Simulation summary

r²SCAN gives B1 CSi (remark: doubtful: it includes the strain energy of another functional's geometry) an E − E<sub>ZB</sub> of 854.9 meV atom⁻¹.